{"formula": "gaseous SiMe3(NiPr2)⁺", "case": "doublet, cation of: (diisopropylamino)trimethylsilane", "xc": "ωB97X-D3(BJ)", "Hirshfeld charge on Si [e]": 0.45, "sum of Hirshfeld atomic charges within each CH3 ligand [e]": -0.01, "Hirshfeld charge on the diisopropylamido ligand [e]": 0.59, "Hirshfeld spin density on Si": 0.03, "minimum stockholder (Hirshfeld) spin population summed over the atoms of one methyl ligand": 0.00, "highest Hirshfeld spin population on one methyl ligand": 0.03}
{"formula": "gaseous SiCl(NHMe)⁺", "case": "doublet, cation of: chloro(methylamido)silicon", "xc": "ωB97X-D3(BJ)", "Hirshfeld charge on Si [e]": 0.69, "Hirshfeld charge on Cl [e]": 0.10, "Hirshfeld charge on the methylamido ligand [e]": 0.21, "Hirshfeld spin density on Si": 0.76, "Hirshfeld spin density on Cl": 0.15, "Hirshfeld spin population on the methylamido ligand": 0.10}
{"formula": "gaseous SiH2(OMe2)⁻", "case": "doublet, in loosely held pieces, anion of: (dimethyl ether)dihydridosilicon", "xc": "ωB97X-D3(BJ)", "Hirshfeld charge on Si [e]": -0.55, "Hirshfeld spin density on Si": 0.89}
{"formula": "gaseous SiFBr2⁻", "case": "singlet, anion of: dibromofluorosilyl radical", "xc": "ωB97X-D3(BJ)", "Hirshfeld charge on Si [e]": -0.01, "Hirshfeld charge on F [e]": -0.27, "Hirshfeld charge per Br atom [e]": -0.36}
{"formula": "gaseous SiMe2(NMe2)2", "case": "name: bis(dimethylamino)dimethylsilane", "xc": "ωB97X-D3(BJ)", "Hirshfeld charge on Si [e]": 0.43, "sum of Hirshfeld atomic charges within each CH3 ligand [e]": -0.10, "Hirshfeld partial charge on each N(CH3)2 ligand [e]": -0.12}
{"formula": "gaseous SiF3(NEtMe)", "case": "name: (ethylmethylamino)trifluorosilane", "xc": "ωB97X-D3(BJ)", "Hirshfeld charge on Si [e]": 0.59, "Hirshfeld charge per F atom [e]": -0.19, "net charge on the NEtMe moiety from Hirshfeld population analysis [e]": -0.02}
{"formula": "gaseous SiCl3(NH3)⁻", "case": "singlet, in loosely held pieces, anion of: amminetrichlorosilicon", "xc": "ωB97X-D3(BJ)", "Hirshfeld charge on Si [e]": -0.02, "Hirshfeld charge per Cl atom [e]": -0.29}
{"formula": "gaseous SiMe2(SMe)", "case": "name: (methanethiolato)dimethylsilicon", "xc": "ωB97X-D3(BJ)", "Hirshfeld charge on Si [e]": 0.23, "sum of Hirshfeld atomic charges within each CH3 ligand [e]": -0.07, "Hirshfeld charge on the methanethiolato ligand [e]": -0.09, "Hirshfeld spin density on Si": 0.69, "Hirshfeld spin population on each methyl ligand": 0.07, "Hirshfeld spin population on the methanethiolato ligand": 0.14}
{"formula": "gaseous Si(CF3)3⁺", "case": "singlet, rearranged, cation of: tris(trifluoromethyl)silicon", "xc": "ωB97X-D3(BJ)", "Hirshfeld charge on Si [e]": 0.46}
{"formula": "gaseous SiEt2Cl", "case": "name: chlorodiethylsilicon", "xc": "ωB97X-D3(BJ)", "Hirshfeld charge on Si [e]": 0.28, "q_Hirshfeld per Et ligand [e]": -0.06, "Hirshfeld charge on Cl [e]": -0.16, "Hirshfeld spin density on Si": 0.72, "Hirshfeld spin population on each ethyl ligand": 0.1, "Hirshfeld spin density on Cl": 0.09}
{"formula": "gaseous SiCl3(OH)", "case": "name: trichloro(hydroxy)silane", "xc": "ωB97X-D3(BJ)", "Hirshfeld charge on Si [e]": 0.40, "least positive chlorine partial atomic charge (Hirshfeld) [e]": -0.11, "highest net charge on an individual chlorine atom from Hirshfeld population analysis [e]": -0.08, "q_Hirshfeld(OH) [e]": -0.11}
{"formula": "gaseous SiH2(OMe)2⁺", "case": "doublet, cation of: dimethoxysilane", "xc": "ωB97X-D3(BJ)", "Hirshfeld charge on Si [e]": 0.59, "Hirshfeld charge of each terminal hydrogen attached directly to the central silicon [e]": -0.01, "lowest Hirshfeld charge on a single methoxo ligand [e]": -0.01, "maximum Hirshfeld charge among the OMe ligands [e]": 0.45, "Hirshfeld spin density on Si": 0.04, "Hirshfeld spin population on each terminal H atom bonded to the central Si": 0.03}
{"formula": "gaseous SiHMe2⁺", "case": "singlet, cation of: hydridodimethylsilicon", "xc": "ωB97X-D3(BJ)", "Hirshfeld charge on Si [e]": 0.75, "charge from Hirshfeld population analysis on the lone H bound to the central Si [e]": 0.00, "sum of Hirshfeld atomic charges within each CH3 ligand [e]": 0.12}
{"formula": "gaseous SiMe(NH2)3⁺", "case": "doublet, cation of: triamino(methyl)silane", "xc": "ωB97X-D3(BJ)", "Hirshfeld charge on Si [e]": 0.55, "q_Hirshfeld(CH₃) [e]": 0.04, "lowest charge on any coordinated NH2 group from Hirshfeld population analysis [e]": 0.01, "most positive Hirshfeld (stockholder) charge on any NH₂ ligand [e]": 0.20, "Hirshfeld spin density on Si": 0.02, "CH3 spin population (Hirshfeld)": 0.00}
{"formula": "gaseous Si(allyl)Me3", "case": "name: (allyl)trimethylsilane", "xc": "ωB97X-D3(BJ)", "Hirshfeld charge on Si [e]": 0.39, "Hirshfeld charge of the allyl group [e]": -0.10, "sum of Hirshfeld atomic charges within each CH3 ligand [e]": -0.09}
{"formula": "gaseous Si(nPr)Cl3⁻", "case": "doublet, anion of: trichloro(propyl)silane", "xc": "ωB97X-D3(BJ)", "Hirshfeld charge on Si [e]": 0.17, "Hirshfeld charge on the propyl ligand [e]": -0.22, "least positive chlorine partial atomic charge (Hirshfeld) [e]": -0.35, "highest net charge on an individual chlorine atom from Hirshfeld population analysis [e]": -0.24, "Hirshfeld spin density on Si": 0.55, "Hirshfeld spin population on the propyl ligand": 0.05}
{"formula": "gaseous Si(NEtMe)(OMe)2⁻", "case": "singlet, anion of: (ethylmethylamido)dimethoxosilicon", "xc": "ωB97X-D3(BJ)", "Hirshfeld charge on Si [e]": 0.02, "net charge on the NEtMe moiety from Hirshfeld population analysis [e]": -0.36, "Hirshfeld q(OMe) per ligand [e]": -0.33}
{"formula": "gaseous SiO⁺", "case": "doublet, cation of: silicon monoxide", "xc": "ωB97X-D3(BJ)", "Hirshfeld charge on Si [e]": 1.13, "Hirshfeld charge on O [e]": -0.13, "Hirshfeld spin density on Si": 0.46, "Hirshfeld spin density on O": 0.54}
{"formula": "gaseous SiF2(OMe)⁺", "case": "singlet, cation of: difluoro(methoxo)silicon", "xc": "ωB97X-D3(BJ)", "Hirshfeld charge on Si [e]": 1.02, "Hirshfeld charge per F atom [e]": -0.08, "Hirshfeld charge of the OMe group [e]": 0.14}
{"formula": "gaseous SiHI2⁻", "case": "singlet, anion of: diiodosilyl radical", "xc": "ωB97X-D3(BJ)", "Hirshfeld charge on Si [e]": -0.15, "Hirshfeld charge on H [e]": -0.14, "Hirshfeld charge per I atom [e]": -0.36}
{"formula": "gaseous SiCl2(SH)⁺", "case": "singlet, cation of: dichloro(sulfanyl)silicon", "xc": "ωB97X-D3(BJ)", "Hirshfeld charge on Si [e]": 0.55, "Hirshfeld charge per Cl atom [e]": 0.10, "hydrosulphide ligand charge (Hirshfeld) [e]": 0.24}
{"formula": "gaseous Si(nBu)Cl2⁺", "case": "singlet, cation of: butyldichlorosilicon", "xc": "ωB97X-D3(BJ)", "Hirshfeld charge on Si [e]": 0.54, "Hirshfeld charge on the butyl ligand [e]": 0.37, "Hirshfeld charge per Cl atom [e]": 0.05}
{"formula": "gaseous Si(OH)", "case": "name: hydroxosilicon", "xc": "ωB97X-D3(BJ)", "Hirshfeld charge on Si [e]": 0.13, "q_Hirshfeld(OH) [e]": -0.13, "Hirshfeld spin density on Si": 0.91, "Hirshfeld spin density on the hydroxide ligand": 0.09}
{"formula": "gaseous SiEt(NMe2)⁻", "case": "doublet, anion of: (dimethylamido)(ethyl)silicon", "xc": "ωB97X-D3(BJ)", "remark": "more diffuse functions might bind the anion more; the ion is at best metastable", "Hirshfeld charge on Si [e]": -0.32, "ethyl group Hirshfeld charge q(Et) [e]": -0.32, "Hirshfeld charge on the NMe2 ligand [e]": -0.36, "Hirshfeld spin density on Si": 0.74, "Hirshfeld spin population on the ethyl ligand": 0.12, "Hirshfeld spin population of the NMe2 group": 0.15}